Within HSE06 at r2SCAN's lattice, a defect pair of a C-on-O substitution and interstitial H (C_O–Hᵢ) in quartz (silica) [P3₂21] (C1-symmetric defect with net charge -1) is found to have a C–H bond length at the defect of 1.084 Å.